## Ba<sub>3</sub>CdNb<sub>2</sub>O<sub>9</sub>(10-10) surface (P-3m1, trigonal)
r2SCAN results
surface energy: 1.02 J/m2